DFT results

With HSE06@PBE, we obtain for a (11-20) slab of rhombohedral zinc silicon nitride [R3m] (9.2 Å thick layer) a VBM depth below vacuum of 6.38 eV.

Calculations on the (110) surface of LiAg2Cd [Fm-3m] (9.1 Å film) with PET-OMAD-S (machine-learned potential) yield an E_surf of 0.83 J m-2.

Calculations on a neutral C interstitial defect (Cᵢ) in triclinic TaCuAl₁₀ [P-1] (36-atom supercell) with r2SCAN yield a mean density of states in a window of roughly ±0.4 eV centred on E_F of 0.379 states/eV per atom.

Calculations on a (001) slab of low cristobalite (silicon(IV) oxide) (8.8 Å thick layer) with r2SCAN (remark: doubtful: it includes the strain energy of another functional's geometry) yield an E_surf of 2.21 J m-2. In experiments on SiO2 (amorphous), the mean surface energy is 0.26 J/m² (296 K, total surface energy (enthalpy), heat of solution).